Simulation summary

With HSE06 on r2SCAN geometries, we obtain for an O atom (bonded to 2 In and 1 Ga; 3.46 Å from the defect) at interstitial H (charge +1; as a hydroxyl; nearest metals Zn at 2.5 Å, Zn at 2.5 Å, In at 2.7 Å, Ga at 3.0 Å and Ga at 3.0 Å) in amorphous InGaZnO4 (cooled at 270 K/ps) (remark: such values missed their lab check; a learned potential made the glass) an oxygen-17 quadrupolar coupling C_Q of 5.85 MHz.